PW6B95-D3(BJ)//ωB97X-D3(BJ) predicts that the gas-phase oxidative addition Ru(CH3)Cp(CO) + H2O → RuH(CH3)Cp(OH)(CO) (remark: the same calculation in ωB97M-V missed its lab check on activation energies) has a H(TS) − H(separated reactants) at 298 K on the singlet (S = 0) surface of 46.0 kJ mol⁻¹.